Calculated properties

compound	case	functional	remark	ionisation energy of occupied level 17, counted from the highest, degenerate levels grouped [eV]	ionisation energy of occupied level 18, counted from the highest, degenerate levels grouped [eV]
gaseous i-C3F7I	name: heptafluoro-2-iodopropane	G0W0@ωB97X-D3(BJ)//ωB97X-D3(BJ)	not checked against measurements	26.9	39.1